Relaxed structures from a DFT study of O on Sb's site at the Al core of the 30° Shockley partial in AlSb (F-43m)

They can include metastable forms and reference structures, such as a clean host or a free molecule. Learned potentials proposed many of the starting structures, and made any amorphous part.

The defect in the dipole's cell (Al288OSb287, charge +1), relaxed in r2SCAN:
576
Lattice="23.3494 -21.4254 1.0394 22.1577 21.4254 -0.9375 0 0 17.4789" pbc="T T T"
Sb 13.607 10.257 -0.375
Al 28.827 7.535 -0.257
Al 31.291 11.129 -0.335
Sb 18.725 6.689 -0.203
Sb 26.308 6.661 -0.189
Al 21.255 7.564 -0.175
Sb 21.226 10.239 -0.178
Sb 28.79 10.209 -0.247
Al 16.154 11.121 -0.236
Al 23.753 11.12 -0.182
Sb 16.192 13.802 -0.191
Al 26.275 14.684 -0.175
Al 18.794 4.016 -0.139
Sb 23.756 13.796 -0.134
Al 18.735 14.688 -0.129
Sb 26.304 17.36 -0.087
Al 16.567 0.464 0.048
Sb 18.85 17.363 0.004
Al 21.376 18.285 -0.005
Sb 14.115 -0.486 0.138
Al 29.291 -3.144 0.213
Al 14.136 -3.169 0.301
Sb 31.913 -7.561 0.421
Sb 34.506 -3.954 0.373
Al 11.68 -6.873 0.5
Sb 11.709 -4.242 0.51
Sb 9.132 -7.64 0.643
Al 34.467 -6.644 0.59
Al 6.648 -3.154 0.777
Sb 6.703 -0.46 0.939
Al 37.023 -3.06 0.968
Al 4.257 0.485 1.053
Sb 44.92 -0.459 1.179
Al 42.426 0.457 1.253
Sb 4.614 3.142 1.328
Sb 37.211 -0.4 1.369
Al 7.181 4.01 1.403
Sb 7.238 6.69 1.505
Al 37.583 4.093 1.618
Sb 37.62 6.75 1.652
Al 9.788 7.548 1.714
Sb 12.438 3.077 1.834
Sb 35.08 3.259 1.784
Al 32.588 7.597 1.781
Sb 32.566 10.26 1.82
Al 12.343 11.158 1.796
Al 30.186 3.935 1.925
Sb 30.107 6.625 1.898
Sb 14.906 6.691 1.884
Al 27.529 11.106 1.944
Sb 10.439 -0.672 2
Sb 27.662 3.09 2.034
Al 14.964 4.013 1.961
Sb 22.52 6.673 2.017
Al 17.445 7.569 1.973
Al 25.043 7.553 1.996
Sb 17.428 10.246 1.962
Sb 25.009 10.226 1.998
Al 19.963 11.126 2.01
Sb 27.519 13.778 1.991
Sb 32.764 -0.474 2.051
Al 27.824 0.42 2.129
Sb 20.068 3.12 2.068
Al 22.592 4 2.069
Sb 19.983 13.803 2.061
Al 22.513 14.693 2.066
Al 25.103 18.279 2.134
Sb 25.308 -0.464 2.191
Al 20.228 0.451 2.237
Sb 22.584 17.369 2.174
Sb 17.721 -0.442 2.295
Al 12.821 0.45 2.257
Sb 20.412 -18.291 2.401
Al 22.932 -17.386 2.365
Sb 22.994 -14.711 2.446
Sb 22.927 -4.015 2.366
Al 17.865 -3.116 2.403
Al 25.452 -3.133 2.357
Al 17.973 -13.799 2.507
Al 25.522 -13.823 2.458
Sb 17.972 -11.131 2.534
Sb 25.542 -11.146 2.488
Al 28.075 -10.263 2.537
Al 20.488 -10.245 2.488
Sb 20.458 -7.573 2.47
Sb 28.068 -7.586 2.503
Al 22.976 -6.687 2.453
Sb 15.368 -4.031 2.5
Sb 30.575 -4.022 2.451
Al 33.105 -3.091 2.466
Al 15.412 -6.707 2.55
Al 30.603 -6.698 2.577
Al 10.399 -3.286 2.622
Al 35.058 0.722 2.589
Sb 33.162 -11.181 2.704
Al 12.93 -10.296 2.669
Sb 12.915 -7.633 2.709
Sb 35.72 -7.575 2.805
Al 7.872 -6.762 2.842
Sb 7.887 -4.097 2.91
Al 38.265 -6.709 3.017
Al 8.168 0.456 3.008
Sb 38.339 -4.027 3.109
Al 40.902 -3.139 3.203
Sb 3.094 -0.463 3.248
Al 0.606 0.461 3.313
Sb 41.163 -0.469 3.409
Al 38.668 0.407 3.506
Sb 8.504 3.082 3.572
Sb 38.81 3.106 3.745
Sb 11.073 6.619 3.93
Al 36.363 7.616 3.854
Al 11.079 3.914 3.953
Al 33.871 4.178 3.977
Sb 33.828 6.815 3.98
Sb 13.608 10.251 4.01
Al 31.309 11.127 4.025
Sb 31.43 3.098 4.13
Al 28.838 7.546 4.084
Al 13.607 7.557 4.052
Sb 28.8 10.22 4.108
Al 16.148 11.137 4.136
Al 31.512 0.405 4.244
Sb 16.247 3.129 4.192
Al 18.786 4.007 4.238
Al 26.386 3.991 4.212
Sb 18.717 6.682 4.175
Sb 26.32 6.664 4.169
Al 21.251 7.56 4.199
Sb 21.227 10.236 4.196
Al 23.755 11.12 4.191
Sb 16.171 13.823 4.179
Sb 23.765 13.798 4.24
Al 18.713 14.699 4.247
Al 26.29 14.688 4.198
Sb 23.873 3.108 4.256
Sb 26.352 17.369 4.286
Sb 21.53 -0.451 4.405
Sb 29.015 -0.464 4.37
Al 24.034 0.439 4.364
Sb 18.777 17.376 4.351
Al 21.317 18.283 4.36
Sb 24.174 -18.287 4.544
Al 21.648 -3.122 4.537
Al 16.401 0.462 4.45
Al 19.154 -17.392 4.599
Al 26.71 -17.384 4.56
Sb 26.782 -14.708 4.648
Al 21.733 -13.819 4.638
Sb 24.25 -7.58 4.643
Sb 19.139 -4.015 4.58
Sb 26.725 -4.026 4.568
Al 29.249 -3.124 4.587
Sb 13.875 -0.466 4.568
Sb 19.215 -14.715 4.674
Al 29.321 -13.824 4.718
Sb 21.746 -11.143 4.669
Sb 29.357 -11.141 4.737
Al 16.714 -10.251 4.73
Al 24.27 -10.256 4.668
Sb 16.689 -7.583 4.72
Al 19.198 -6.687 4.655
Al 26.778 -6.7 4.668
Sb 34.491 -3.913 4.743
Al 14.095 -3.137 4.676
Sb 14.209 -11.156 4.824
Sb 31.91 -7.559 4.796
Al 31.897 -10.255 4.862
Al 11.622 -6.699 4.876
Al 34.442 -6.617 4.933
Sb 11.589 -4.001 4.894
Sb 9.129 -7.629 5.009
Al 6.717 -3.16 5.146
Al 35.115 0.727 5.201
Al 37.065 -3.095 5.282
Sb 6.985 -0.476 5.25
Al 4.459 0.454 5.385
Sb 44.834 -0.461 5.57
Al 42.341 0.456 5.643
Sb 37.425 -0.467 5.708
Sb 4.646 3.127 5.688
Al 7.201 4.005 5.753
Al 37.607 4.092 5.941
Sb 7.249 6.688 5.862
Sb 37.628 6.75 6.016
Sb 35.119 3.237 6.108
Al 9.794 7.553 6.077
Sb 12.4 3.055 6.229
Al 32.58 7.628 6.191
Sb 32.564 10.284 6.208
Al 12.337 11.185 6.167
Al 14.939 4.003 6.349
Al 30.131 4.029 6.276
Sb 14.884 6.694 6.278
Sb 30.084 6.695 6.277
Al 17.431 7.568 6.346
Sb 17.415 10.249 6.335
Al 27.537 11.09 6.314
Sb 32.94 -0.382 6.401
Sb 20.081 3.118 6.434
Sb 27.637 3.112 6.407
Al 22.603 3.997 6.438
Sb 22.53 6.67 6.384
Al 25.053 7.547 6.361
Sb 25.015 10.219 6.365
Al 19.955 11.124 6.38
Sb 19.971 13.803 6.426
Sb 27.52 13.763 6.366
Al 22.504 14.694 6.432
Al 27.746 0.442 6.53
Sb 22.57 17.371 6.52
Al 25.097 18.284 6.483
Sb 25.253 -0.461 6.583
Sb 17.756 -0.449 6.594
Al 20.257 0.449 6.568
Al 22.918 -17.385 6.737
Sb 22.902 -4.018 6.738
Al 25.414 -3.129 6.717
Sb 20.394 -18.291 6.77
Sb 22.988 -14.709 6.816
Al 25.515 -13.814 6.83
Sb 20.458 -7.573 6.843
Al 22.977 -6.69 6.82
Sb 15.376 -4.035 6.841
Sb 30.569 -3.991 6.815
Al 17.874 -3.121 6.757
Al 33.091 -3.024 6.81
Al 12.665 0.434 6.811
Al 17.978 -13.797 6.871
Sb 17.974 -11.128 6.907
Sb 25.543 -11.137 6.857
Al 28.077 -10.254 6.908
Al 20.489 -10.245 6.859
Sb 28.07 -7.573 6.87
Al 15.42 -6.708 6.906
Al 30.603 -6.676 6.945
Al 12.931 -10.289 7.007
Sb 12.92 -7.629 7.005
Sb 33.164 -11.175 7.073
Sb 35.698 -7.541 7.171
Al 7.87 -6.778 7.221
Al 10.376 -3.282 7.198
Sb 7.869 -4.116 7.319
Al 38.248 -6.696 7.399
Sb 38.3 -4.011 7.503
Sb 3.137 -0.456 7.537
Al 40.867 -3.124 7.578
Al 0.642 0.461 7.622
Al 8.009 0.489 7.565
Sb 10.373 -0.664 7.815
Sb 41.072 -0.45 7.823
Al 38.577 0.499 7.927
Sb 8.468 3.119 7.963
Sb 38.795 3.166 8.119
Al 36.362 7.625 8.216
Al 11.059 3.937 8.336
Al 33.869 4.063 8.317
Sb 11.065 6.641 8.304
Sb 33.855 6.731 8.339
Al 13.588 7.609 8.436
Sb 13.573 10.326 8.418
Al 31.295 11.129 8.407
Al 31.538 0.552 8.473
Sb 31.371 3.193 8.476
Sb 18.729 6.689 8.537
Al 28.826 7.542 8.488
Sb 28.792 10.214 8.495
Al 16.136 11.146 8.51
Sb 16.274 3.123 8.553
Sb 23.868 3.105 8.637
Al 18.8 4.016 8.601
Al 26.382 3.994 8.599
Sb 26.31 6.664 8.551
Al 21.261 7.562 8.565
Sb 21.23 10.237 8.561
Al 23.757 11.117 8.557
Sb 16.153 13.831 8.558
Sb 23.758 13.793 8.603
Al 18.707 14.697 8.616
Al 26.278 14.679 8.563
Sb 26.306 17.356 8.65
Sb 29.066 -0.437 8.697
Sb 18.787 17.376 8.701
Al 21.335 18.287 8.723
Sb 21.481 -0.451 8.792
Al 23.991 0.434 8.76
Al 16.571 0.464 8.789
Sb 24.183 -18.288 8.901
Al 26.72 -17.386 8.915
Sb 26.68 -4.022 8.926
Al 21.637 -3.121 8.917
Al 29.181 -3.105 8.912
Sb 14.118 -0.485 8.879
Al 19.157 -17.382 8.971
Sb 19.215 -14.707 9.044
Sb 26.786 -14.71 9.007
Al 21.733 -13.816 9.009
Sb 21.748 -11.141 9.039
Al 24.272 -10.255 9.039
Sb 24.251 -7.579 9.012
Al 19.187 -6.685 9.025
Al 26.777 -6.698 9.035
Sb 19.124 -4.011 8.957
Al 14.141 -3.168 9.042
Al 29.327 -13.833 9.081
Sb 29.354 -11.147 9.105
Al 16.704 -10.25 9.1
Sb 16.674 -7.579 9.093
Sb 34.489 -3.916 9.099
Sb 14.188 -11.133 9.193
Al 31.892 -10.257 9.232
Sb 31.898 -7.558 9.163
Al 11.683 -6.87 9.241
Al 34.426 -6.626 9.332
Sb 11.713 -4.24 9.251
Sb 9.136 -7.64 9.384
Al 6.649 -3.154 9.515
Al 37.029 -3.003 9.661
Sb 6.704 -0.459 9.678
Al 4.258 0.488 9.791
Sb 44.915 -0.46 9.912
Al 42.423 0.457 9.968
Sb 37.235 -0.369 10.084
Sb 4.616 3.145 10.066
Al 7.184 4.019 10.142
Sb 7.242 6.701 10.244
Al 37.583 4.098 10.332
Sb 37.62 6.754 10.384
Sb 35.078 3.268 10.521
Al 9.793 7.566 10.455
Al 32.588 7.605 10.536
Al 32.66 -2.875 10.627
Sb 12.44 3.08 10.573
Sb 14.907 6.7 10.621
Sb 32.568 10.266 10.568
Al 12.296 11.308 10.583
Sb 10.441 -0.67 10.741
Sb 32.7 -0.287 10.728
Al 14.965 4.019 10.699
Al 30.158 3.987 10.726
Sb 30.097 6.664 10.668
Al 17.447 7.575 10.709
Al 25.048 7.551 10.74
Sb 25.014 10.224 10.738
Sb 17.426 10.254 10.694
Al 19.963 11.129 10.745
Al 27.533 11.104 10.689
Sb 27.523 13.776 10.731
Sb 20.073 3.117 10.808
Sb 27.649 3.106 10.79
Al 22.597 3.998 10.813
Sb 22.526 6.67 10.757
Sb 19.981 13.808 10.791
Al 22.512 14.696 10.799
Sb 25.29 -0.46 10.942
Al 27.796 0.437 10.889
Sb 22.57 17.373 10.893
Al 25.095 18.28 10.862
Sb 17.726 -0.446 11.034
Al 20.233 0.449 10.98
Al 12.822 0.452 10.996
Sb 20.41 -18.291 11.131
Al 22.931 -17.386 11.1
Sb 22.914 -4.016 11.111
Al 17.872 -3.119 11.145
Al 25.431 -3.127 11.112
Sb 22.992 -14.712 11.184
Al 17.975 -13.799 11.242
Al 25.52 -13.825 11.197
Sb 25.537 -11.148 11.228
Al 20.488 -10.246 11.225
Sb 20.46 -7.574 11.206
Sb 28.048 -7.589 11.243
Al 22.978 -6.689 11.189
Sb 30.4 -4.052 11.177
Sb 15.373 -4.031 11.241
Sb 17.972 -11.131 11.272
Al 28.068 -10.268 11.279
Al 15.415 -6.707 11.291
Al 30.588 -6.737 11.33
Al 35.091 0.725 11.298
Sb 33.162 -11.155 11.45
Al 12.932 -10.293 11.413
Al 10.401 -3.285 11.362
Sb 12.917 -7.63 11.451
Al 7.874 -6.762 11.582
Sb 7.889 -4.097 11.649
Sb 35.595 -7.359 11.68
Al 8.168 0.458 11.746
Al 38.213 -6.716 11.781
Sb 38.303 -4.025 11.821
Al 40.91 -3.124 11.938
Sb 3.09 -0.462 11.983
Al 0.601 0.462 12.047
Sb 41.183 -0.46 12.143
Al 38.708 0.454 12.205
Sb 8.504 3.086 12.31
Sb 38.818 3.136 12.468
Al 36.364 7.605 12.595
Al 11.079 3.918 12.69
Al 33.876 4.156 12.732
Sb 11.073 6.625 12.666
Sb 33.831 6.796 12.728
Sb 13.599 10.278 12.731
Al 13.602 7.575 12.778
Al 31.308 11.13 12.772
Sb 16.251 3.121 12.922
Sb 31.439 3.066 12.891
Sb 18.721 6.68 12.907
Sb 26.318 6.666 12.921
Al 21.253 7.559 12.936
Al 28.835 7.552 12.859
Sb 21.23 10.236 12.928
Sb 28.798 10.226 12.863
Al 16.147 11.137 12.869
Al 23.757 11.122 12.927
Sb 16.179 13.824 12.908
Al 26.292 14.691 12.933
Al 31.52 0.358 13.042
Sb 23.872 3.107 13.006
Al 18.788 4.005 12.975
Al 26.384 3.993 12.974
Sb 23.768 13.8 12.971
Al 18.723 14.7 12.981
Sb 26.348 17.372 13.016
Sb 29.008 -0.466 13.118
Al 24.033 0.438 13.124
Sb 18.791 17.38 13.084
Al 21.332 18.287 13.091
Sb 21.53 -0.454 13.152
Al 16.403 0.456 13.187
Sb 24.172 -18.286 13.281
Al 19.166 -17.384 13.332
Al 26.709 -17.384 13.298
Sb 19.141 -4.018 13.326
Sb 26.708 -4.033 13.32
Al 21.65 -3.125 13.29
Sb 13.876 -0.467 13.306
Sb 19.216 -14.71 13.411
Sb 26.782 -14.708 13.386
Al 21.734 -13.818 13.377
Sb 21.743 -11.143 13.409
Al 24.267 -10.259 13.409
Sb 24.24 -7.584 13.384
Al 19.2 -6.691 13.395
Al 26.766 -6.708 13.417
Al 14.095 -3.138 13.416
Al 29.222 -3.118 13.395
Al 29.321 -13.822 13.458
Sb 29.353 -11.139 13.479
Al 16.714 -10.257 13.47
Sb 16.69 -7.587 13.46
Sb 14.209 -11.166 13.565
Al 31.891 -10.244 13.607
Sb 31.888 -7.553 13.556
Al 11.622 -6.699 13.618
Sb 11.589 -4.001 13.634
Sb 9.128 -7.626 13.752
Al 34.283 -6.309 13.896
Al 6.714 -3.158 13.88
Al 35.068 0.646 13.91
Sb 6.982 -0.475 13.986
Al 4.455 0.455 14.122
Al 37.739 -2.924 14.15
O 34.033 -4.637 14.265
Sb 44.837 -0.457 14.311
Al 42.346 0.463 14.391
Sb 4.644 3.128 14.425
Sb 37.491 -0.356 14.455
Al 7.199 4.005 14.491
Sb 7.249 6.688 14.6
Al 37.603 4.062 14.686
Sb 35.123 3.161 14.846
Sb 37.622 6.725 14.757
Al 9.795 7.554 14.815
Al 32.579 7.616 14.935
Sb 32.563 10.274 14.949
Al 12.338 11.188 14.895
Sb 33.027 -0.729 15.029
Sb 12.398 3.053 14.964
Sb 14.891 6.678 14.991
Sb 30.094 6.654 15.032
Al 14.941 3.991 15.075
Al 30.162 3.974 15.057
Sb 22.525 6.671 15.125
Al 17.434 7.562 15.078
Al 25.047 7.55 15.106
Sb 17.424 10.242 15.061
Sb 25.011 10.223 15.106
Al 19.961 11.122 15.112
Al 27.531 11.099 15.06
Sb 27.516 13.771 15.107
Sb 20.077 3.117 15.174
Sb 27.648 3.098 15.159
Al 22.598 3.999 15.182
Sb 19.986 13.801 15.156
Al 22.515 14.696 15.165
Al 25.104 18.285 15.218
Sb 17.754 -0.452 15.334
Sb 25.267 -0.468 15.334
Al 20.253 0.448 15.312
Al 27.768 0.426 15.301
Sb 22.58 17.373 15.254
Al 33.287 -3.529 15.362
Sb 20.391 -18.286 15.51
Al 22.917 -17.387 15.476
Sb 22.913 -4.02 15.49
Sb 30.611 -4.041 15.546
Al 17.872 -3.124 15.499
Al 25.432 -3.137 15.49
Al 12.663 0.432 15.548
Sb 22.984 -14.713 15.556
Al 17.972 -13.81 15.612
Al 25.511 -13.823 15.57
Sb 17.969 -11.139 15.648
Sb 25.532 -11.149 15.599
Al 20.485 -10.251 15.6
Sb 20.455 -7.577 15.585
Sb 28.031 -7.601 15.623
Al 15.419 -6.712 15.646
Al 22.974 -6.693 15.566
Sb 15.374 -4.039 15.582
Al 12.93 -10.297 15.748
Al 28.064 -10.273 15.653
Sb 12.919 -7.636 15.745
Al 30.551 -6.712 15.695
Sb 33.164 -11.174 15.811
Sb 35.702 -7.541 15.896
Al 10.373 -3.282 15.936
Al 7.867 -6.774 15.961
Al 38.261 -6.749 16.139
Sb 7.865 -4.112 16.056
Sb 3.137 -0.455 16.276
Al 8.005 0.485 16.303
Sb 38.441 -4.069 16.376
Al 40.98 -3.124 16.363
Al 0.643 0.463 16.367
Sb 10.371 -0.664 16.553
Sb 41.087 -0.445 16.579
Al 38.598 0.518 16.748
Sb 8.464 3.114 16.701
Sb 38.803 3.18 16.879
Sb 11.063 6.63 17.04
Al 36.358 7.605 16.958
Al 11.056 3.93 17.073
Al 33.872 4.02 17.05
Sb 33.854 6.696 17.071
Al 31.683 0.3 17.202
Sb 31.431 3.001 17.195
Al 13.601 7.562 17.153
Sb 16.269 3.122 17.289
Al 26.383 3.989 17.338
Sb 29.125 -0.483 17.435
Sb 23.867 3.103 17.376
Sb 21.482 -0.452 17.532
Al 23.994 0.432 17.501
Sb 24.181 -18.287 17.642
Al 19.165 -17.378 17.72
Al 26.719 -17.388 17.655
Sb 26.786 -14.712 17.747
Sb 19.122 -4.012 17.698
Sb 26.751 -4.026 17.676
Al 21.636 -3.123 17.659
Sb 19.216 -14.705 17.787
Al 21.734 -13.816 17.75
Al 29.327 -13.837 17.821
Sb 29.357 -11.153 17.845
Sb 21.747 -11.141 17.78
Al 16.7 -10.258 17.84
Al 24.27 -10.255 17.781
Sb 16.671 -7.585 17.833
Sb 24.246 -7.581 17.758
Al 19.184 -6.687 17.767
Al 26.77 -6.699 17.79
Sb 14.185 -11.149 17.932
Al 31.895 -10.254 17.971
